Computed values

YAG (Al5Y3O12), La on the Y site, in the growth that favours it most, with chemical potentials relative to the elements of -8.14 eV for La and -8.43 eV for Y / r2SCAN with HSE06 band edges (remark: not converged with the cell's size; not checked against measurements) / formation energy E_f of the defect with charge -1 for a Fermi level at the top of the valence band 6.84 eV
3-cation-layer unsupported (011) slab of polar Pmn2_1 HfO2, indexed on a 3.4 × 5.1 × 3.8 Å cell, bare, faces named by its polarization as cut / r2SCAN+rVV10 (remark: not checked against measurements; the film left that phase as it relaxed, and what it became depends on the search) / CN_eff (cation layer 1 from the polarization's positive face) 5.8 / CN_eff (cation layer 2 from the polarization's positive face) 6.8 / CN_eff (cation layer 3 from the polarization's positive face) 5.8
an isolated pair of neutral Se and I atoms, lowest electronic state found, relative to the separate atoms / scalar-relativistic LDA (remark: not checked against measurements) / energy relative to the separated atoms at R = 0.3 Å 10571.9 eV / energy relative to the separated atoms at R = 0.35 Å 7190.4 eV / energy relative to the separated atoms at R = 0.4 Å 5025.9 eV / energy relative to the separated atoms at R = 0.45 Å 3539.7 eV / energy relative to the separated atoms at R = 0.5 Å 2574.7 eV / energy relative to the separated atoms at R = 0.6 Å 1468.0 eV
amorphous InGaZnO4 of low density (5.53 g/cm³), In atom (neighbours O at 2.06, 2.19, 2.24 and 2.32 Å; H at 1.73 Å; nearest metal Zn at 2.94 Å; 1.73 Å from the defect) at an O vacancy holding one H (charge +1; as H on metal; the missing O was bonded to 3 Ga and 1 Zn; nearest metals Ga at 2.1 Å, Zn at 2.2 Å, Ga at 2.4 Å, Ga at 2.5 Å and Ga at 3.1 Å) / DFT (r2SCAN) (remark: such values missed their lab check, which had only other elements; a learned potential made the glass; the structure isn't a minimum in HSE06) / ¹¹⁵In NQCC (C_Q) -315 MHz / asymmetry parameter of the nuclear quadrupole interaction 0.60
Cu, Cu vacancy paired with a substitutional Ru impurity, in the lowest form on its migration path / DFT (PBEsol) (remark: a rival form or path lies close; this method missed its lab check) / defect relaxation volume -1.1 Å^3
bare Ru(0001) slab, bis(ethylcyclopentadienyl)ruthenium adsorbed on a full inhibitor layer of CF3COOH (bound by CF3COOH → C2O2F3* + ½ H2; 6.3 per nm²), less one molecule per cell,, 1.57 nm² cell / rev-vdW-DF2//r2SCAN+rVV10 (remark: not checked against measurements; the inhibitors move aside, over an unknown barrier) / adsorption energy for molecular (undissociated) adsorption, negative if favourable -0.84 eV
aluminum-doped ZrO2 in the polar Pca2_1 phase, Al on 6.25% of cation sites with compensating V_O on 1.56% of O sites, (111) film at 0% biaxial strain, one quasi-random Zr30Al2O63 cell / r2SCAN+rVV10 / density (ρ) 5.869 g/cc / effective frequency of the polar lattice vibrations 275 1/cm
gas-phase dissociative electron attachment e⁻ + Ir(Me-amd)(C2H4) → Ir(Me-amd)⁻ (rearranged) + C2H4, Me-amd: N,N'-dimethylacetamidinato / B2GP-PLYP-D3(BJ)//ωB97X-D3(BJ) (remark: not checked against measurements; includes a large, rough spin-orbit shift; spin-contaminated) / 0 K thermochemical limit for the reaction 2.05 eV
AlAs, Mg in an interstitial position, charge +2 / hybrid DFT (HSE06) / d(Mg–As) for the 4 closest As atoms 2.52 Å / Mg–As stretching force constant for the 4 nearest As neighbors 4.6 eV/Å² / d(Mg–Al) for the 6 closest Al atoms 2.96 Å / Mg–Al stretching force constant for the 6 nearest Al neighbors 2.0 eV/Å²
gas-phase reaction Al(iPr-amd)3 → Al(iPr-amd)2 + iPr-amd, iPr-amd: N,N'-diisopropylacetamidinato / ωB97M-V//PBE0-D3(BJ) (remark: not checked against measurements) / enthalpy of bond dissociation at 298 K 503.4 kJ mol⁻¹ / Gibbs free energy of reaction at 298 K and 1 bar 424 kJ mol⁻¹ / Gibbs free energy of reaction at 500 K and 1 bar 371 kJ mol⁻¹ / Gibbs free energy of reaction at 700 K and 1 bar 319 kJ mol⁻¹
the gas-phase dissociation SnH3(NHMe)⁻ → SnH3⁻ + NHMe / ωB97M-V//ωB97X-D3(BJ) (remark: not checked against measurements; the ion is at best metastable) / reaction energy for dissociation at 0 K 0.61 eV
Pca2₁ ZrO2 with Ca on 3.12% and Nb on 6.25% of the cation sites, stress-free, one quasi-random Zr29Nb2CaO64 cell, single domain, axis 1 the long one and 3 along the polarization as counted from fluorite / DFT (r2SCAN) (remark: not checked against measurements) / C44 83 GPa / C55 80 GPa / C66 117 GPa
clean p(2×2) Ge(100) with tilted (buckled) surface dimers and adsorbed SiCl4, coverage 0.78 per nm², intact / ωB97M-V//r2SCAN+rVV10 (remark: the same calculation in r2SCAN+rVV10 missed its lab check; at best metastable, as a reacted form is lower in r2SCAN+rVV10) / ΔE_ads (negative means binding) -0.55 eV
Ge in place of one Ir atom 0.3 Å below the Al/Ir-terminated IrAl(110) surface / RPBE on rescaled rev-vdW-DF2 geometries (remark: the same calculation in rev-vdW-DF2 missed its lab check on pure metals) / Ge-for-Ir substitution energy vs. solid germanium and iridium 0.96 eV / segregation energy E_seg with respect to the same type of site at a depth of 4.4 Å (negative if this site is favoured) -2.27 eV
dissociative electron attachment to gas-phase WOCl4(C2H4) yielding O⁻ and WCl4(C2H4) / ωB97M-V//ωB97X-D3(BJ) (remark: not checked against measurements; a ground state's spin is unsure) / 0 K thermochemical limit for the reaction 4.22 eV
alpha-Si3N4, Gd on the Si site, on the 6c site with 4 N neighbours at a mean 1.74 Å, with the pure elements as reservoirs / rev-vdW-DF2 with HSE06 band edges (remark: not converged with the cell's size; the guest's 4f shell is frozen; not checked against measurements) / midgap formation energy 2.15 eV / energetically most favorable charge state, Fermi level halfway between VBM and CBM -1 e
H interstitial in amorphous Ga2O3, Fermi level at the conduction band minimum, against ½H2 / hybrid DFT (HSE06) (remark: a learned potential made the glass; the activation energy is too high, to judge by measurements) / standard deviation across samples of the minimum formation energy plus long-range diffusion barrier, charge +1 0.08 eV
SiH3SiH2SiH2* → SiH3SiH2* + SiH2* over the Si-terminated (011) facet of RhSi (MnP-type structure, b < a < c) / optB88-vdW//rev-vdW-DF2 (remark: the same calculation in rev-vdW-DF2 missed its lab check; the saddle has no imaginary mode on a rigid slab) / energy barrier for the surface reaction from the adsorbed initial state 0.47 eV
reaction Mo(CH2CHCH2)Cp(CO)2(g) + 3 CH3OH(g) → Mo(s) + 8/3 CH3CHCH2(g) + 3 HCHO(g) + 2 CO(g) / optB88-vdW//rev-vdW-DF2 (remark: this method missed its lab check, putting depositions too far uphill) / ΔE_elec of reaction 3.85 eV / Δ_rG at 200 °C, p_i = 1 bar for every gas 0.50 eV / Δ_rG at 300 °C, p_i = 1 bar for every gas -0.10 eV / Δ_rG at 400 °C, p_i = 1 bar for every gas -0.70 eV
adsorbate-free GaN(10-10), reaction H2O(g) → OH* + H* (dissociative adsorption; OH goes to the Ga atom and H to the N atom) at two bonded surface atoms (bare Ga and bare N), 1.32 nm² cell / r2SCAN+rVV10 / zero-point correction to ΔE_rxn, from the separated reactants to the product 0.11 eV
surface step RuCl2* + H* ⟶ RuCl* + HCl* on RuSi(110) with the CsCl structure and mixed Ru/Si termination / rev-vdW-DF2 / stretched Ru-Cl bond length in the TS geometry (bond breaking) 4.47 Å / Cl-H bond length in the transition state (forming bond) 1.50 Å / absolute value of the transition-state imaginary frequency, frozen slab 446 1/cm / total net Bader charge of the adsorbed species in the TS geometry -1.09 e / change in forward activation energy on including zero-point energy -0.09 eV
bare W(110) slab, reaction C5H13O2Si* → C3H7* + C2H6O2Si* at a full inhibitor layer of trimethoxy(propyl)silane (bound by Si(nPr)(OMe)3 → SiC5H13O2* + CH2O* + ½ H2; 2.0 per nm²), 1.48 nm² cell / r2SCAN+rVV10 (remark: an unconfirmed saddle) / transition-state Bader charge of the reacting W atom 0.39 e / transition-state Bader charge of the reacting Si atom 1.52 e / transition-state Bader charge of the reacting C atom -0.37 e
TiN(100) (clean surface), reaction Ru(chd)(CO)3 → Ru(chd)(CO)2* + CO* (Ru(chd)(CO)3 = tricarbonyl(1,3-cyclohexadiene)ruthenium) at a full inhibitor layer of butylphosphonic acid (bound by BuPO3H2 → PC4H10O3* + ½ H2; 5.6 per nm²), less one molecule per cell,, 1.78 nm² cell / optB88-vdW//r2SCAN+rVV10 (remark: not checked against measurements; from a constrained structure, not a true saddle) / ΔE‡ relative to the separated reactants 3.85 eV / activation energy from the adsorbed state 4.61 eV / ΔE‡ shift of the TS level by the inhibitor (inhibited − uninhibited, best site on each) 4.60 eV
(101) surface of α-cristobalite SiO2 with a single-silanol density of 4.9 nm⁻², C atom (in CHNO; bonded to O and N, and to O of the surface) of reacted HNCO (turned into CH2NO2 (with OH from the slab, on Si)), coverage 0.61 per nm² / PBEsol ΔSCF on r2SCAN+rVV10 geometries (remark: not checked against measurements; other products may be lower) / C 1s BE shift (ref. C bound to O and N in HNCO gas) -0.35 eV